NiPd3Sb2 in Cmc21 by r2SCAN meta-GGA → plasma frequency 3.23 eV, rms band velocity at the Fermi level 5.05 ×10⁵ m/s, figure of merit ρ0λ 25.2 ×10⁻¹⁶ Ω m², minimum unscreened plasma frequency 3.14 eV, largest intraband plasma frequency 3.40 eV, electrical resistivity times electron mean free path (ρ·λ) for transport along the best axis 24.5 ×10⁻¹⁶ Ω m²
monoclinic Hf2ON2 in C2/m by r2SCAN meta-GGA → average Hf Bader charge 2.49 e, average O Bader charge -1.42 e, average N Bader charge -1.78 e
monoclinic Cs2Tl3Pb in C2/c by r2SCAN meta-GGA → calculated band-gap energy 0.0 eV
tetragonal YRhBi2 in P4/nmm by r²SCAN+rVV10 → logarithmic volume derivative of the magnetic moment 1.68, bulk modulus under hydrostatic loading 76.0 GPa
Pd4Cu5Al in P-1 by r2SCAN meta-GGA → shortest Pd–Al bond length 2.50 angstrom, nearest-neighbour Cu–Cu distance 2.54 angstrom
orthorhombic ordered Ba0.5Ca0.5Te in Pmmn by r²SCAN+rVV10 → single-crystal elastic constant C11 64.6 GPa, single-crystal elastic constant C12 10.7 GPa, single-crystal elastic constant C13 33.9 GPa, single-crystal elastic constant C22 83.4 GPa, single-crystal elastic constant C23 11.3 GPa, single-crystal elastic constant C33 66.7 GPa
trigonal KAg2FeV2O8 in P-3 by r²SCAN + SOC → anisotropy constant K -0.21 MJ/m³, anisotropy energy E_ani -0.25 meV per magnetic atom
monoclinic AuTeSe in P2/c by r²SCAN+rVV10 → bare Drude plasma energy 1.54 eV, smallest eigenvalue of the unscreened plasma frequency tensor 1.31 eV, lowest plasmon excitation energy 17.57 eV, localized surface plasmon resonance quality factor −ε1/ε2 at 633 nm 0.24, solar absorptance αs (opaque) 39 %, visible light transmission (VLT) through a 10 nm film 20 %